Calculated properties

With r2SCAN+rVV10, we obtain for ZrTa2O7 (Cm) a formation enthalpy of -3.3 eV atom⁻¹.

With r2SCANh, we obtain for SrCaHf2Ta4O12 (Pmmm) a formation enthalpy of -3.2 eV atom⁻¹.

With DFT-r2SCAN, we obtain for Ga2 Ge2 Ta1 (I4/mmm, #139) a formation enthalpy of 0.1 eV atom⁻¹.

Calculations on Al1 Cu1 Sn2 (C2, #5) with DFT-r2SCAN yield a formation enthalpy of -0.1 eV atom⁻¹.

With r2SCAN+rVV10, we obtain for Cs2CuGaI6 (Pm) a formation enthalpy of -1.0 eV atom⁻¹.

With r2SCAN+rVV10, we obtain for Pt1 Rh2 Se5 (P2$_1$/c, #14) a formation enthalpy of -0.4 eV atom⁻¹.

Calculations on Co1 Ga4 Ru3 (P4/mmm, #123) with DFT-r2SCAN yield a formation enthalpy of -0.3 eV atom⁻¹.

With DFT-r2SCAN, we obtain for MoB2O6 (C2) a formation enthalpy of -2.3 eV atom⁻¹.

Calculations on Ba2 Pb2 Sn4 Sr1 (C2/m, #12) with r2SCAN+rVV10 yield a formation enthalpy of -0.7 eV atom⁻¹.

Calculations on Ir1 La2 O6 Pd1 (P2$_1$/m, #11) with DFT-r2SCAN yield a formation enthalpy of -2.2 eV atom⁻¹.

With DFT-r2SCAN, we obtain for Al3 O6 Ru1 (P2/c, #13) a formation enthalpy of -2.7 eV atom⁻¹.

Calculations on Ba1 Fe1 Te3 (P1, #1) with DFT-r2SCAN yield a formation enthalpy of -0.8 eV atom⁻¹.

Calculations on germanium (I-42d, #122) with DFT-r2SCAN yield a formation enthalpy of 0.2 eV atom⁻¹.

Calculations on Ba1 Mg2 Sb2 (P-3m1, #164) with r2SCAN+rVV10 yield a formation enthalpy of -1.0 eV atom⁻¹.

With DFT-r2SCAN, we obtain for In1 N4 Y3 (Pmn2$_1$, #31) a formation enthalpy of -1.5 eV atom⁻¹.

With DFT-r2SCAN, we obtain for O4 Pt1 Si1 (P-1, #2) a formation enthalpy of -1.8 eV atom⁻¹.